At the PET-OMATPES scaled to r2SCAN+rVV10, in a cluster expansion on structures that the potential relaxed and DFT didn't level, Cu2ZnO3 (F222) (pair: Cu Zn) (remark: or higher) shows an onset temperature of the fully disordered phase (DFT-scaled ML-potential cluster expansion) of 4000 K.